Simulation summary

Sr3In2As4 in C2/m, (110) surface, 12.1 Å film by PBEsol => computed Eg (direct) 0.765 eV